1. bare Ir(111), band of the bend of IrH bonded to 9 Ir (the lower in wavenumber of 2 such; one mode per cell) at the reacting site before the step Et* + H* → C2H6 (earlier: C2H6 dissociates at a bond to H), 1.0 nm² cell: rev-vdW-DF2 (remark: not checked against measurements) surface-normal component of the infrared intensity per cell 0.0 km/mol
2. Rh_Co in CoSi<sub>2</sub>(110) (Co/Si-terminated, site depth 3.8 Å): rev-vdW-DF2 height of the rhodium atom over the uppermost atoms of the pristine surface -3.76 Å, Rh displacement from the ideal lattice site 0.04 Å, shortest Rh–Si distance 2.42 Å, q<sub>Bader</sub>(Rh) -1.59 e, maximum host-atom displacement 0.15 Å
3. unsupported (001) nanosheet comprising 6 cationic layers of orthorhombic Pca21-Hf<sub>0.5</sub>Zr<sub>0.5</sub>O<sub>2</sub>, P ∥ c, Hf/Zr layer-ordered, 1×2 supercell, passivated by 2 OH⁻ on the +P face and 2 H⁺ on the −P face, 1 Ba_Hf + 1 V_O per 53 Å², dopants in the top cation layer of the +P face: r²SCAN+rVV10 (remark: this method missed its lab check; includes a lasting rearrangement of the host; includes a rearrangement of a face with the dopants in the middle) Ba segregation energy relative to the film center, negative if favourable -2.374 eV per Ba
4. Si<sub>3</sub>N<sub>4</sub>/GaN (polar faces), N vacancy (charge +1; 4.0 Å into the amorphous Si3N4 from the interface at the N face (000-1) of GaN; nearest its centre are Si at 1.3 Å, N at 2.1 Å and Si at 2.1 Å) in a stack: PBEsol on HSE06 geometries (remark: atoms' shifts narrowly missed their lab check; one small model of the interface) defect-induced initial-state Si 2p core-level shift for one atom 1.3 Å from the defect center 1.02 eV, defect-induced initial-state N 1s core-level shift for one atom 2.1 Å from the defect center 2.09 eV, defect-induced initial-state Si 2p core-level shift for one atom 2.1 Å from the defect center 0.25 eV, defect-induced initial-state N 1s core-level shift for one atom 2.3 Å from the defect center 1.04 eV, defect-induced initial-state Si 2p core-level shift for one atom 2.4 Å from the defect center 0.53 eV, defect-induced initial-state N 1s core-level shift for one atom 2.6 Å from the defect center 0.45 eV
5. gaseous WOCl4(thf), name: tetrachlorooxo(tetrahydrofuran)tungsten: binary-encounter-Bethe (BEB) theory on G0W0 levels//ωB97X-D3(BJ) (remark: not checked against measurements) total ionisation cross section σ<sub>ion</sub> for 100 eV electrons 31.3 Å², total ionisation cross section σ<sub>ion</sub> for 200 eV electrons 24.8 Å², total ionisation cross section σ<sub>ion</sub> for 500 eV electrons 14.6 Å², total ionisation cross section σ<sub>ion</sub> for 1000 eV electrons 8.81 Å²
6. 4H-silicon carbide, Ru at the Si position, Si(h) site, total magnetization 1 μ_B (q = +1) and 0 μ_B (q = 0): HISS (remark: such values missed their lab check) Franck–Condon energy E<sub>FC</sub> in final charge state +1, from the ground-state geometry of initial charge state 0 0.26 eV, mean number of phonons emitted (Huang–Rhys factor) on relaxing in charge state +1 from the charge 0 geometry 3.1, effective phonon energy at charge +1, +1/0 configuration coordinate 73 meV, Franck–Condon energy E<sub>FC</sub> in final charge state 0, from the ground-state geometry of initial charge state +1 0.26 eV, mean number of phonons emitted (Huang–Rhys factor) on relaxing in charge state 0 from the charge +1 geometry 3.1, effective phonon energy at charge 0, +1/0 configuration coordinate 74 meV
7. CH<sub>3</sub>CH<sub>2</sub>OH* → CH<sub>3</sub>CH<sub>2</sub>O* + H* on Rh(111) at an hfac precoverage of 1.3 nm⁻², 1.57 nm² cell, hfac: hexafluoroacetylacetonate: harmonic transition-state theory on rev-vdW-DF2 (remark: this method missed its lab check on clean surfaces' barriers) lg(k<sub>fwd</sub>/s⁻¹) at 200 °C 3.4, lg(k<sub>fwd</sub>/s⁻¹) at 300 °C 5.1, lg(k<sub>fwd</sub>/s⁻¹) at 400 °C 6.3, common logarithm of the rate constant of the back reaction in s⁻¹ per site, at 300 °C and unit coverages 4.0
8. SnS-type Janus monolayer Sn<sub>2</sub>STe having Sn–S atoms on the top face and Sn–Te atoms on the bottom face, structure relaxed starting from a polar configuration: r²SCAN+rVV10 (remark: not checked against measurements) armchair-direction cell parameter 4.700 Å, lattice period along the zigzag axis 4.212 Å, vertical centre-to-centre distance between the highest and lowest atoms 2.84 Å, metal off-centring along the armchair axis 0.455 Å, 2D polarization (in-plane) 336 pC/m, V(top vacuum) − V(bottom vacuum) 0.036 V